formula; symmetry; case; functional; net magnetization [μ_B/atom]
Co3 Fe2 Pt3; P-4m2; under uniaxial strain of +2.4% in the [001] direction; PBEsol; 1.51
S4 Sn1 V1; Imma; -; PBE; 0.16
Co1 Mn2 O6 W1; R3; -; r2SCAN; 0.70
Al1 B1 Mn3; Pm-3m; under an applied pressure of 10 GPa; LDA; 0.86
Cu1 N2 Rb1 V1; P-4m2; -; vdW-DF-cx; 0.18
Co2 O5 Sn1; C2/c; -; r2SCAN; 0.00
Fe3 Ni5 Pt2; C2/m; -; LDA; 1.19
Eu1 F2 Hg2 O2; P4/mbm; -; PBE+U; 0.00